With PBEsol, we obtain for V at the coincidence interface of Ru(0001) with β-Si3N4(0001) (one solute atom per 1.58 nm², matched at 25:3 surface cells, rotated by 30°, Si3N4 strained by 2.6% and 2.6%) (remark: not checked against measurements; an idealized interface, with no sites tried inside the Si3N4) an impurity segregation energy from substitutional solution in bulk ruthenium, energetically most favourable site (negative if bound) of -0.61 eV.